r²SCAN+U gives RuVF₈ [P2/c] an E_f of -2.43 eV per atom. r²SCAN+U+rVV10 gives MnNbBr₆ [R3̄] an E_f of -1.05 eV per atom. r²SCAN predicts that YCo₄Ga [Cmmm] has an E_f of -0.24 eV per atom. r²SCAN predicts that Ca₂FePdO₄ [I4/mmm] has an E_f of -2.11 eV per atom. r²SCAN predicts that SrLaV2O6 [Fm-3m] has an E_f of -3.17 eV per atom. r²SCAN predicts that Sm₂Zn₆Ge₃ [P6̄2m] has an E_f of -0.48 eV per atom. HSE gives LiBaAs [P6₃/mmc] an E_f of -1.13 eV per atom. GGA-PBE predicts that CrNi₇C [F4̄3m] has an E_f of 0.07 eV per atom. r²SCAN gives ZrNi₄Cd [R3̄m] an E_f of -0.27 eV per atom. r²SCAN predicts that LiTc [P6̄m2] has an E_f of 0.29 eV per atom. r²SCAN+U gives Sr₃Fe₂O₅ [Cmmm] an E_f of -2.39 eV per atom. r²SCAN+U predicts that Rb₂LiCrF₆ [Fm3̄m] has an E_f of -3.15 eV per atom. GGA-PBE predicts that TiTa [Pm3̄m] has an E_f of 0.11 eV per atom. r²SCAN+D4 predicts that SbAsBr₅F₃ [Cm] has an E_f of -1.15 eV per atom. GGA-PBE gives CsAu5Se3 [P-3m1] an E_f of -0.30 eV per atom. r²SCAN predicts that NaTcO(PO₄) [Pnma] has an E_f of -2.10 eV per atom. r²SCAN predicts that Zr₃N₄ [P4/mmm] has an E_f of -1.56 eV per atom. r²SCAN gives Th₆AlGe₂ [I4/mcm] an E_f of -0.50 eV per atom. r²SCAN predicts that SrSi₆N₈ [Imm2] has an E_f of -1.30 eV per atom. r²SCAN+U gives LiFeCr2O7 [C2] an E_f of -1.81 eV per atom. r²SCAN+rVV10 gives KAlSe2 [I4/mcm] an E_f of -1.32 eV per atom. r²SCAN+rVV10 predicts that Cs6InAs3 [P21/m] has an E_f of -0.61 eV per atom. r²SCAN predicts that CeB₄ [P4/mbm] (ISPIN = 1) has an E_f of -0.67 eV per atom. GGA-PBE predicts that LiSbO₃ [Pnna] has an E_f of -1.65 eV per atom.